First-principles data

| Crystal | Space group | Theory | Result |
|---|---|---|---|
| Sc2Ni2Rh4C | I4/mmm | r²SCAN | absolute value of the nuclear quadrupole coupling constant of nickel 9.89 MHz; highest Ni NQR frequency 4.95 MHz; electric field gradient Vzz at Rh -4.01 ×10²¹ V/m²; asymmetry parameter of the electric field gradient at Rh 0.69; electric field gradient Vzz at C 0.13 ×10²¹ V/m²; asymmetry parameter of the electric field gradient at C 0.00 |
| Cs2PuBr6 | Fm-3m | r²SCAN+U | absolute value of the nuclear quadrupole coupling constant of bromine 71.1 MHz; highest Br NQR frequency 35.6 MHz |